DFT results

Calculations on HfPb₂Si₃N₈ (C2) with DFT-PBE (remark: doubtful: it includes the strain energy of another functional's geometry) yield an alloy formation enthalpy from the C2 parent compounds Pb₃Si₃N₈ and Hf₃Si₃N₈ of -29.46 meV atom⁻¹.